First-principles data

According to WC, intermetallic Ta₆GaPb in Pm3̄ has a density of states within about 0.2 eV of the Fermi level of 1.357 states/eV per atom.

According to SCAN, BaYAgCuO₅ in P4mm ((001)-plane biaxial strain: +1%) (remark: doubtful) has a density of states within about 0.2 eV of the Fermi level of 0.276 states/eV per atom.

According to LDA, hafnium zirconium titanium nitride (Hf₂ZrTi₂N₅) in R3m ((0001)-plane biaxial strain: +1.5%) has a density of states within about 0.2 eV of the Fermi level of 0.343 states/eV per atom, an energy relative to the unstrained cell of 7.410 meV/atom and a mean in-plane stress, positive in tension of 7.473 GPa.

At the PW91 level, tantalum vanadium molybdenum silicide (TaVMoSi₆) in P2 shows a density of states within about 0.2 eV of the Fermi level of 0.403 states/eV per atom.

At the PBEsol level, GeSiCSn in Pm shows a density of states within about 0.2 eV of the Fermi level of 0.305 states/eV per atom.

According to LDA, PbGeCSe in R3m has a density of states within about 0.2 eV of the Fermi level of 0.359 states/eV per atom and a mean Fermi velocity of 7.821 10⁵ m/s.

According to LDA, YAgOSe in R3m has a density of states within about 0.2 eV of the Fermi level of 0.013 states/eV per atom.

At the PBE level, CaCu5-type YCo₅ shows a density of states within about 0.2 eV of the Fermi level of 1.593 states/eV per atom, a spin polarisation near the Fermi level of -79.23 % and a largest spin moment on one atom of 1.523 μB. Experimentally, YCo5 (P6/mmm) has an ordered moment of 1.72 μB (CaCu5 type, for Co, 3g site, neutron diffraction).

According to PBE, intermetallic AuCuSn₂ in P3̄m1 (under uniaxial strain of -1.5% in the [11̄00] direction) has a density of states within about 0.2 eV of the Fermi level of 0.343 states/eV per atom, a mean Fermi velocity of 11.03 10⁵ m/s and a uniaxial stress, positive in tension of -0.555 GPa.

At the PBEsol level, manganese nitride (MnN) in Fm3̄m shows a density of states within about 0.2 eV of the Fermi level of 0.608 states/eV per atom, a mean Fermi velocity of 5.205 10⁵ m/s and a largest spin moment on one atom of 2.583 μB. Experimentally, MnN (θ, tetragonally distorted rocksalt, I4/mmm) has an ordered moment of 3.3 μB (for Mn, 298 K, neutron powder diffraction).

At the PBEsol level, PdNi₃GeSi₃ in Pm shows a density of states within about 0.2 eV of the Fermi level of 0.292 states/eV per atom.

According to PBEsol, hafnium tantalum niobium silicide (HfTa₂NbSi₄) in Pmm2 has a density of states within about 0.2 eV of the Fermi level of 0.466 states/eV per atom.

According to PBE+rVV10L, indium tungsten oxide (InWO₃) in Pm3̄m (remark: doubtful) has a density of states within about 0.2 eV of the Fermi level of 0.242 states/eV per atom.

At the r²SCAN level, intermetallic Li₂PtZn in P4/mmm shows a density of states within about 0.2 eV of the Fermi level of 0.350 states/eV per atom.

At the WC level, a nanosheet of iron selenide (FeSe) (+1.6% in-plane biaxial strain) (remark: doubtful) shows a density of states within about 0.2 eV of the Fermi level of 0.641 states/eV per atom.

At the PBEsol level, intermetallic AgCuAl in P3m1 (under uniaxial strain of +1.2% in the [0001] direction) shows a density of states within about 0.2 eV of the Fermi level of 0.305 states/eV per atom, a mean Fermi velocity of 9.302 10⁵ m/s and a uniaxial stress, positive in tension of 1.858 GPa.

According to PBE, PdCrO2 in R-3m (+3.6% shear strain between [0001] and [1-100]) (remark: not the ground state; doubtful) has a density of states within about 0.2 eV of the Fermi level of 0.329 states/eV per atom and a spin polarisation near the Fermi level of 20.06 %.

According to PBE, intermetallic Pt₂Cu₃Al₅ in P4/mmm (remark: doubtful) has a density of states within about 0.2 eV of the Fermi level of 0.296 states/eV per atom.

According to PBEsol, AuSbAsI in R3m has a density of states within about 0.2 eV of the Fermi level of 0.615 states/eV per atom and a mean Fermi velocity of 5.806 10⁵ m/s.

At the revPBE level, chromium niobium oxide (CrNbO₄) in Cmmm (+2.25% strain along the [010] axis, no transverse cell relaxation) shows a density of states within about 0.2 eV of the Fermi level of 0.149 states/eV per atom, a spin polarisation near the Fermi level of 97.02 % and a largest spin moment on one atom of 2.799 μB.

At the SCAN level, tantalum niobium carbide (TaNbC) in P3m1 shows a density of states within about 0.2 eV of the Fermi level of 0.247 states/eV per atom and a mean Fermi velocity of 4.027 10⁵ m/s.

At the SCAN level, strontium ruthenium tin oxide (Sr₂RuSnO₆) in P4/mmm (remark: not the ground state; doubtful: a missing or small moment may come from starting with too little spin, or none) shows a density of states within about 0.2 eV of the Fermi level of 0.463 states/eV per atom and a largest spin moment on one atom of 0.000 μB.

At the SCAN level, Hf₅CN₄ in R3̄m shows a density of states within about 0.2 eV of the Fermi level of 0.287 states/eV per atom.

According to LDA, hcp Re in P63/mmc (+1.6% uniaxial strain along [1-100], other dimensions held) has a density of states within about 0.2 eV of the Fermi level of 0.850 states/eV per atom.